DFT results

SrPdAs (P6$_3$/mmc) was studied in DFT-r2SCAN, where its net magnetic moment μ equals 0.00 Bohr magnetons per atom.
CaPbTe$_2$ (I4$_1$/amd) was studied in r²SCAN+rVV10, where its enthalpy of formation equals -1.19 eV per atom.
The (110) surface of Ca$_2$GaPN$_4$ (Pmn2$_1$) was studied in DFT-r2SCAN, where its specific surface energy equals 0.63 J/m^2.
Within DFT-r2SCAN, Li2SmAu3 (P4/mmm) is found to have a shear modulus G of 27 GPa and a tensile modulus of 71 GPa.
Pd$_{17}$Se$_{15}$ (Pm$\bar{3}$m) was studied in DFT-r2SCAN, where its net magnetic moment μ equals 0.00 Bohr magnetons per atom.
Within DFT-r2SCAN, Sr$_4$RhO$_6$ (R$\bar{3}$c) is found to have a computed band gap E$_g$ of 0.11 eV.
Ta$_4$Ni$_3$ (P6/mmm) was studied in DFT-PBEsol, where its net magnetic moment μ equals 0.00 Bohr magnetons per atom.
Within DFT-r2SCAN, YMn15Ni16 (Fm-3m) is found to have a computed band gap E$_g$ of 0.00 eV.
Within DFT-PBEsol, a dilute Y solute in ZrTi4N (C2/c) is found to have a heat of solution of yttrium on the zirconium sublattice of 0.70 eV, a heat of solution of yttrium on the zirconium sublattice at the solubility limit of 0.70 eV and a relaxation volume of Y on the Zr site of 4.4 Å3.
Within DFT-r2SCAN, Ti$_2$VMo$_2$ (R$\bar{3}$m) (remark: the magnetic order is undecided) is found to have a maximum atomic magnetic moment μ$_{max}$ of 0.31 μB, a magnetic polarization J of 0.09 T, an absolute spin polarisation at the Fermi level of 0.00 % and an energetic preference for ferromagnetism over the lowest-lying alternative ordering of -3 meV per magnetic atom.
Th$_2$OsSi$_2$ (C2/m) was studied in r²SCAN+rVV10, where its net magnetic moment μ equals 0.00 Bohr magnetons per atom.
Within an optimally tuned hybrid (PBE-based), Zn$_3$BeO$_4$ (I$\bar{4}$2m) is found to have a SR exact-exchange weight from optimal tuning of 28.0 % and a quadratic spread of the Wannier function used to tune the functional of 0.95 Å².
the La3AgSnS7(0001) surface (P63) was studied in r²SCAN+rVV10, where its specific surface energy equals 0.86 J/m^2.
CaCu5-type GdFe$_5$ (P6/mmm) was studied in DFT-r2SCAN, where its calculated density equals 7.98 g/cc, its formation energy ΔE$_{cp}$ relative to the most competing phases equals 9 meV per atom, its cohesive energy per atom equals 4.55 eV per atom and its electronic density of states at the Fermi level N(E$_F$) equals 0.72 per eV per atom.
La$_3$Cu$_2$In$_3$ (Cmcm) was studied in r²SCAN+rVV10, where its net magnetic moment μ equals 0.00 Bohr magnetons per atom.
Sn4SeS3 (Pm) was studied in r²SCAN+rVV10, where its bulk elastic modulus equals 32 GPa.
Within DFT-r2SCAN, KNbWO$_6$ (Ima2) is found to have an enthalpy of formation of -2.60 eV per atom.
Within DFT-r2SCAN, CaCuAs$_2$O$_7$ (P2$_1$/c) is found to have an enthalpy of formation of -1.70 eV per atom.
Within r²SCAN+U, Sr$_2$BiV$_3$O$_{11}$ (P$\bar{1}$) is found to have a net magnetic moment μ of 0.00 Bohr magnetons per atom.
Within DFT-r2SCAN, Fe2Co2Al7 (R-3m) is found to have a net magnetic moment μ of 0.00 Bohr magnetons per atom.
Within r²SCAN+rVV10, ordered Mg$_{0.25}$Cd$_{0.25}$Zn$_{0.5}$S (I$\bar{4}$2m) is found to have a calculated density of 3.84 g/cc, a formation energy ΔE$_{cp}$ relative to the most competing phases of 31 meV per atom and a cohesive energy per atom of 3.42 eV per atom.
Zr$_{26}$AuP$_{27}$ (Fm$\bar{3}$m) was studied in DFT-r2SCAN, where its net magnetic moment μ equals 0.00 Bohr magnetons per atom.
Within DFT-HSE06, Ga5P3Te3 (Cc) is found to have a net magnetic moment μ of 0.00 Bohr magnetons per atom.
L10 titanium aluminide was studied in DFT-r2SCAN (remark: the magnetic order is undecided), where its maximum atomic magnetic moment μ$_{max}$ equals 0.36 μB, its magnetic polarization J equals 0.00 T, its absolute spin polarisation at the Fermi level equals 0.00 % and its energetic preference for ferromagnetism over the lowest-lying alternative ordering equals -1 meV per magnetic atom.